DFT results

With PBEsol, we obtain for InGaAsN (Pmc21) an excess enthalpy over a mechanical mixture of Pmc21 InGaN₂ and Pmc21 InGaAs₂ of 94.36 meV per atom.